HSE06 ΔSCF on r²SCAN+rVV10 geometries predicts that a Hf atom (in C3H8HfN; bonded to N, and to 3 O of the surface) of the adsorbed product of the step O-H* + (O)2Hf(NEtMe)2* → (O)3Hf(NEtMe)* + HNEtMe (earlier: Hf(NEtMe)4 binds at O-H and loses NEtMe as HNEtMe, then the grafted group loses NEtMe as HNEtMe to another O-H) on hydroxylated m-HfO2(-111) with terminal and bridging OH coverages of 2.3 and 2.3 nm⁻² (adsorption density 0.76 nm⁻²) (remark: not checked against measurements; the product may have lower forms; less sure for a transition metal in a compound) has a Hf 4f7/2 binding energy shift relative to Hf bonded to 4 N in gas-phase Hf(NEtMe)4 of 0.74 eV.